Calculated properties

half-Heusler VCoGe
functional: PBEsol
lowest optical phonon at the zone centre (negative if imaginary): 256.3 cm⁻¹

Ag2NiSn (P4/nmm, #129)
functional: BEEF-vdW
elastic constant C33: 85.58 GPa
elastic constant C44: 35.60 GPa
Poisson's ratio (Hill average): 0.373
longitudinal speed of sound in a polycrystal: 3.469 km/s
transverse speed of sound in a polycrystal: 1.559 km/s
elastic Debye temperature: 201.0 K